Computed values

Ca3MgCdO5 (Cm) / a search for surface states (r²SCAN) (remark: may differ on a face or cut of like energy) / calculated part of the gap that surface states fill 0.29 eV / calculated reach of filled surface states into the gap 0.00 eV / calculated reach of empty surface states into the gap 0.29 eV
tetragonal B8BiNb7O32 (No. 121) / r²SCANh / formation energy -2.6 eV per atom
(321) tetragonal Si2Ta3 surface (No. 121) / r2SCAN / surface energy 2.2 J/m²
orthorhombic BiO9V3 (No. 20) / r²SCAN+rVV10 / density 4.33 g/cm³ / energy above competing phases 69 meV/atom / cohesive energy 5.59 eV/atom
tetragonal Bi2MgO4 (No. 135) / r²SCAN, of the electrons alone, at long wavelengths / refractive index 2.142 / birefringence 0.021
rhombohedral NiO2 (nickel dioxide) (No. 166) / r²SCAN+U / volume 10 Å³ per atom
trigonal AlPt8 (No. 162) / r2SCAN / calculated band gap 0.0 eV
MgHf3N4 (I4/mmm) / r2SCAN (remark: 92% if the elements aren't told apart) / share of the equilibrium shape on its main form of face 58 %
(10-13) trigonal CeO4Th surface (No. 164) / r²SCAN+rVV10 / surface energy 1.2 J/m²
orthorhombic GaNi2Pt (No. 63) / r2SCAN / density 12.71 g/cm³ / energy above competing phases 20 meV/atom / cohesive energy 4.83 eV/atom / states at Fermi level 0.62 per eV per atom
(010) orthorhombic S2Se14TlV8 surface (No. 25) / r2SCAN / work function 4.8 eV
orthorhombic Ag2Se4SiZn (No. 23) / r²SCAN+rVV10 / formation energy -0.4 eV per atom